Simulation summary

Q: What does r2SCAN give for an O atom (neighbours Zn at 1.94 Å (which has 4 O), In at 2.05 Å (5 O), In at 2.06 Å (5 O)) in non-crystalline InGaZnO₄ formed by cooling at 270 kelvin per picosecond (non-defective cell, melt-quench realization 2) (remark: not checked against measurements; a learned potential made the glass)?
A: The O 1s XPS binding energy shift (initial-state approximation) referenced to the mean of all O sites in the defect-free film is -0.67 eV.